We ran rMS-RPBEl on a neutral Al-on-Ru antisite in AlCoRu (F-43m, cubic) (24-atom cell) and found that its DOS within ~0.4 eV of E_F is 0.733 states/eV per atom, its spin polarization ratio near the Fermi energy is -23.82 %, its net spin magnetization integrated over the cell is 17.33 μ_B and its max. atomic spin moment m_s is 1.827 μ_B.
When a substitutional Pb impurity at the Cu site in CuS3ScSn (P21/m, monoclinic) (1 in 6) is calculated with vdW-DF2, the calculated largest E_g near the Fermi energy is 0.339 eV and the calculated electronic gap between occupied and empty levels is 0.000 eV.
We ran DFT-r2SCAN on Ga substituting for Si (site 2 of 10) in GeSi10C (P3m1) (1 in 40) (remark: doubtful: the moment doesn't fit the electron count, so bands are partly filled on this k-mesh) and found that its net spin magnetization integrated over the cell is 0.777 μ_B and its max. atomic spin moment m_s is 0.053 μ_B.
We ran DFT-r2SCAN on Ca5Pd2 (C2/c, monoclinic) and found that its formation energy is -0.49 eV/atom.
We ran DFT-r2SCAN on MgO4Te (F-43m, cubic) and found that its median photon energy of the optical transitions is 9.579 eV.
When HfMgO3 (R-3, rhombohedral) is calculated with DFT-r2SCAN, the formation energy is -3.52 eV/atom.
When a substitutional Zn impurity at the Cu site (site 3 of 3) in Cu6Pd (R-3m, rhombohedral) (1 in 24) is calculated with r²SCAN+SOC, the DOS within ~0.4 eV of E_F is 0.289 states/eV per atom.
When a neutral missing P atom (site 1 of 3) in Al5InP3Sb3 (P3m1, trigonal) (48-atom cell) is calculated with DFT-PBEsol (remark: doubtful), the net spin magnetization integrated over the cell is 0.376 μ_B and the max. atomic spin moment m_s is 0.041 μ_B.
We ran DFT-PBEsol on N4Nb2TaV (P-6m2, hexagonal) and found that its softest optical mode frequency at q = 0 (negative if unstable) is 136.6 cm^-1.
When Bi4SSeTe (P21/m, monoclinic) is calculated with r²SCAN+rVV10 (remark: doubtful: it includes the strain energy of another functional's geometry), the formation energy is -0.28 eV/atom.
We ran PBEsol+DMFT on Co substituting for Cr in TaCrB4 (P6/mmm) (1 in 4) and found that its largest long-lived d-shell local moment in the paramagnetic state is 1.108 μ_B and its largest equal-time local magnetic moment of any d shell is 2.150 μ_B.
We ran DFT-HSE06 on a substitutional Si impurity at the O site in spinel GeMg2O4 (1 in 32) and found that its calculated largest E_g near the Fermi energy is 1.626 eV, its calculated electronic gap between occupied and empty levels is 1.626 eV, its net spin magnetization integrated over the cell is 2 μ_B and its max. atomic spin moment m_s is 0.590 μ_B. Experiment gives GeMg2O4 (spinel, Fd-3m) an optical gap of 5.1 eV (film, spectroscopic ellipsometry).
When CoCuFeGeSn (Pmma, orthorhombic) is calculated with DFT-PBEsol, the formation energy is -0.11 eV/atom.
We ran DFT (LDA) on CuGa5Ti4(1 1 0) (P4/m, tetragonal) (4.4 Å film) (remark: doubtful: it includes the strain energy of another functional's geometry) and found that its surface energy is 2.25 J m⁻².
We ran SevenNet-l3i5 (machine-learned potential) on a neutral missing Fe atom in FeGaNbNi (F-43m, cubic) (32-atom cell, from the pure elements) and found that its E_f is 0.16 eV.
We ran PET-MAD-S 1.6 (machine-learned potential) on AlRbSe2 (Ama2, orthorhombic) and found that its highest Gamma-point phonon wavenumber of the calculated cell is 456.1 cm^-1.
When B4Ir4La (P42/n, tetragonal) is calculated with rev-vdW-DF2 (remark: doubtful: it includes the strain energy of another functional's geometry), the formation energy is -0.54 eV/atom.
When Br6PbTh (P-31c, trigonal) is calculated with DFT-PBEsol, the electron band mass is 1.04 m0.
When the (010) surface of Zr5CN4 (Immm) (4.6 Å film) is calculated with DFT-r2SCAN (remark: doubtful), the DOS within ~0.2 eV of E_F is 0.535 states/eV per atom.
When Cu4YZn2 (I4/mmm, tetragonal) is calculated with DFT-PBEsol, the average volume per atom is 14.2 Å³/atom.
When a substitutional Ir impurity at the Al site in α2-AlTi3 (1 in 6) is calculated with DFT-r2SCAN, the substitution energy is 0.00 eV.
We ran DFT-r2SCAN on a substitutional Sc impurity at the Zn site (site 2 of 2) in O8Ta2Zn3 (C2/c, monoclinic) (1 in 6) and found that its substitution energy is -2.74 eV.
When In substituting for Cd (site 3 of 6) in Cd3SSe2 (P3m1) (1 in 18) is calculated with DFT-HSE06 (remark: doubtful: it includes the strain energy of another functional's geometry), the substitution energy is 1.03 eV.
When a two-dimensional (2D) nanosheet of S8Se2TaW4 (Cm, monoclinic) (1 layer) is calculated with rVV10, the formation energy is -0.77 eV/atom.